Calculated properties

Pd13Ni2 intermetallic (P-1), neutral Pd on the Ni site, in the nickel-rich limit, using a cell of 30 atoms / MACE-MPA-0 (machine-learned potential) / E_f -0.1 eV
vanadium tin sulfide VSnS4 (P2/c), neutral S monovacancy (next to 2 Sn and 1 V), 24-atom simulation cell, with respect to the elemental phases / r2SCAN+D3(BJ) / E_f 0.7 eV
AsNbO4 (P-1) / r2SCAN+D3(BJ)-ATM / ΔEf -2.2 eV/atom
In4Ga4As5Sb3 (Amm2) / SOGGA11 / computed highest occupied to lowest unoccupied eigenvalue gap 0.000 eV
PuPb2 intermetallic (I4_1/amd), neutral Pu self-interstitial, in the lead-rich limit, using a cell of 24 atoms / PET-OMat-S (machine-learned potential) (remark: doubtful: the cell, or its vacuum, may be too small for this result) / E_f 2.1 eV
Rh4Pt5Zn intermetallic (P4/mmm), (101) slab, 8.1 Å slab / BEEF-vdW (remark: doubtful: it includes the strain energy of another functional's geometry) / surface energy γ 1.9 J/m2
Li2HfCl6, Br substituting for Cl in a sheet, 1 in 24 / HSE12s / CBM depth below vacuum 3.5 eV
CoNi2Al4 intermetallic (R-3m) / r2SCAN / lattice constant a 4.003 Å / lattice parameter c 19.39 Å
IrRhAl4 intermetallic (C2/m), (010) slab, 5.4 Å slab / PBEsol / work function φ 4.8 eV
FeOs2RuAl8 intermetallic (Pm) / r2SCAN / computed bandgap 0.0 eV
Pd2AsSe (P21/c), (001) surface, 8.5 Å film / HSE06 / work function φ 5.1 eV
LaPtSn (P31m), neutral Sn vacancy, 27-atom cell, from the pure elements / r2SCAN / E_f 1.9 eV
Y2RhPd intermetallic (Fm-3m), (110) slab, 9.7 Å slab / PBEsol / computed bandgap 0.0 eV
MnSnSb2O8 (Cmmm) / LDA (remark: not the ground state) / N(E) within ~0.4 eV of EF 0.171 states/eV per atom / spin polarization ratio near the Fermi energy 78.03 % / largest local magnetic moment (spin contribution) 4.492 μB
titanium hafnium vanadium germanide Ti8HfVGe6 (I-42m) / PET-OMat-S (machine-learned potential) / mean atomic volume 16 A^3/atom
Ti12Sn3Pb (Imm2) / r2SCAN / average distance between Pb and its 12 nearest neighbours 2.967 Å
gold cobalt fluoride AuCoF6 (P-1), freestanding sheet, thickness 1 layer / PBEsol / VBM depth below vacuum 8.0 eV
MgCdSSe (P3m1), (11-20) surface, 8.3 Å film / mBEEF / VBM depth below vacuum 6.7 eV
barium calcium nickel germanide BaCaNi4Ge2 (P-6m2), Ni-site Mn (6-fold site), 1 out of 16 / r2SCAN+rVV10 (remark: doubtful: it includes the strain energy of another functional's geometry) / substitution energy E_sub 0.3 eV
Ca2Al3 intermetallic (Fdd2) / PBEsol / N(E) within ~0.2 eV of EF 0.492 states/eV per atom / Voigt–Reuss–Hill shear modulus 28.92 GPa / Young's modulus (Voigt–Reuss–Hill average) 71.91 GPa / polycrystalline Poisson's ratio ν (Hill average) 0.243 / speed of sound (longitudinal, polycrystalline) 6.158 km/s / speed of sound (shear waves, polycrystal) 3.587 km/s
NbCo2Ga intermetallic (Fm-3m), (110) slab, 8.3 Å slab / BLYP / work function φ 3.8 eV
ZrS2I2, I-site Se in a sheet, 1 out of 12 / HSE06 / CBM depth below vacuum 5.3 eV
Ca4SeTe3 (Cmmm), Se-site I, 1 out of 4 / SCAN+rVV10 (remark: doubtful: it includes the strain energy of another functional's geometry) / substitution energy E_sub 1.5 eV
Ti5Ni3 intermetallic (P4/mmm), (110) slab, 6.3 Å slab / LDA / work function φ 3.9 eV
Ni5CuAl4 intermetallic (P4/mmm), (110) slab, 8.1 Å slab / HSE06 (remark: doubtful) / N(E) within ~0.2 eV of EF 0.345 states/eV per atom
Sc3As2S (C2/c) / vdW-DF-cx (remark: doubtful: it includes the strain energy of another functional's geometry) / ΔEf -1.7 eV/atom
TiHfTaSe6 (P3m1), neutral Se vacancy (site 2 of 6), 36-atom cell / r2SCAN+D3(BJ) / N(E) within ~0.4 eV of EF 0.423 states/eV per atom
Ca6Ge2O (P21/c), F substituting for O, 1 in 4 / r2SCAN / lattice constant a 6.766 Å / lattice constant b 7.085 Å / lattice parameter c 11.76 Å / average nearest-neighbor distance at the 6-coordinate dopant site 2.556 Å / relative change in volume per atom 2.313 %
SmBi2O4Cl (P4/mmm), Cl-site S, 1 out of 4 / HSE06 / total magnetization of the cell 19 μB / largest local magnetic moment (spin contribution) 4.907 μB
Hg2SeS (P2_1/m) / r2SCAN+D3(BJ) / average distance between S and its 2 nearest neighbours 2.387 Å / average distance between Se and its 2 nearest neighbours 2.495 Å
MgCu2 intermetallic (P6_3/mmc), (10-10) slab, 12.8 Å slab / HISS / N(E) within ~0.2 eV of EF 0.273 states/eV per atom
Zr6C2N, slab cut parallel to the (101) plane, ~10 Å slab cut parallel to {301} of the tetragonal parent structure, with Si occupying the outermost C sites / PBEsol / N(E) within ~0.2 eV of EF 0.927 states/eV per atom